First-principles data

PBEsol predicts that InGaAl8As4P6 (space group Pm) has a Vickers hardness predicted by an empirical model of 6.367 GPa, a longitudinal sound velocity v_l (polycrystalline) of 6.323 km/s, a transverse acoustic velocity v_T in polycrystalline form of 3.538 km/s and a θ_D from elastic constants of 419.5 K.